DFT results

| formula | system | theory | remark | result |
|---|---|---|---|---|
| Si0.43N0.27C0.21H0.09 glass (2.811 g/cc) | - | r2SCAN+rVV10 | a learned potential made the glass | mean Born charge (C) -2.35 e; mean Born charge (H) -0.15 e; mean Born charge (N) -2.73 e; mean Born charge (Si) 2.94 e |
| Ta0.89Sc0.11O2.39 glass | - | r2SCAN+rVV10 | a learned potential made the glass | density 7.29 g/cm³ |
| amorphous Si88Y12 oxide | - | r2SCAN+rVV10 | a learned potential made the glass | density 2.535 g/cm³; Young's modulus 58.364 GPa; mean coordination of the cations 4.176; mean bond length 1.720 Å; formation energy -3.038 eV/atom |
| (BaO)0.287(Bi2O3)0.279(SiO2)0.433 glass | - | r2SCAN+rVV10 | a learned potential made the glass; this method failed its lab check; its conductivities tend to be low | Allen-Feldman thermal conductivity (600 K) 0.501 W/(m K) |
| Hf0.54Sc0.46OxNy glass (N/(N+O) = 0.5) | - | r2SCAN+rVV10 | a learned potential made the glass | density 7.35 g/cm³ |
| glassy La25Ni69P6 | - | DFT-r2SCAN | a learned potential made the glass | density 7.71 g/cm³ |
| Si0.5Na0.35Li0.15O1.25 glass | - | r2SCAN+rVV10 | a learned potential made the glass | electronic dielectric constant 2.25; static dielectric constant 6.36 |
| Al0.25Hf0.125O0.625 glass | C(O), mean value for the sites sampled | DFT-HSE06 | this method missed its lab check; a learned potential made the glass | vertical level above valence band (charge 0 to +1) 1.28 eV; vertical level below conduction band (charge 0 to +1) 4.45 eV; vertical level above valence band (charge -1 to 0) 1.36 eV; vertical level below conduction band (charge -1 to 0) 4.37 eV; vertical level above valence band (charge -1 to -2) 4.96 eV; vertical level below conduction band (charge -1 to -2) 0.77 eV |
| Zn0.52Ga0.38Si0.1O1.29 glass | - | r2SCAN+rVV10 | a learned potential made the glass; this method failed its lab check; its conductivities tend to be low | Allen-Feldman thermal conductivity (100 K) 0.450 W/(m K); Allen-Feldman thermal conductivity (150 K) 0.576 W/(m K); Allen-Feldman thermal conductivity (200 K) 0.657 W/(m K); Allen-Feldman thermal conductivity (250 K) 0.711 W/(m K); Allen-Feldman thermal conductivity (400 K) 0.794 W/(m K); Allen-Feldman thermal conductivity (500 K) 0.819 W/(m K) |
| Si0.78Al0.17Ta0.05O1.94 glass | - | DFT-HSE06 | a learned potential made the glass | calculated gap with tail states 5.674 eV |
| amorphous Ge20Te67S13 | - | r2SCAN with HSE06's shift | a learned potential made the glass | refractive index at 1550 nm 4.139 |
| Ge0.3Te0.5S0.2 glass | - | r2SCAN+rVV10 | a learned potential made the glass; this method failed its lab check; its conductivities tend to be low | Allen-Feldman thermal conductivity (100 K) 0.117 W/(m K); Allen-Feldman thermal conductivity (150 K) 0.123 W/(m K); Allen-Feldman thermal conductivity (200 K) 0.125 W/(m K); Allen-Feldman thermal conductivity (250 K) 0.126 W/(m K); Allen-Feldman thermal conductivity (400 K) 0.128 W/(m K); Allen-Feldman thermal conductivity (500 K) 0.128 W/(m K) |